| Formula | Symmetry | System | Theory | Result |
|---|---|---|---|---|
| MnFePtNi | #25 | Pb(Pt) center, substitution level 1/8 | DFT-PBE | lattice constant a 2.732 Å; lattice constant b 3.628 Å; lattice constant c 5.422 Å; mean distance from the doped site to its 12 nearest neighbours 2.776 Å; change in volume per atom 1.833 % |
| ScCuSi | P31m | - | DFT-PBEsol | lattice constant a 6.329 Å; lattice constant c 3.910 Å |